{"compound": "trigonal rubidium hexafluorostannate(IV) (Rb₂SnF₆)", "space_group": "#164", "system": "(11-20) slab, 9.3 Å thick film", "method": "PBE", "theoretical minimum vertical band gap [eV]": 4.928}
{"compound": "In2Si2O7", "space_group": "C2/m", "method": "LDA", "theoretical minimum vertical band gap [eV]": 2.720}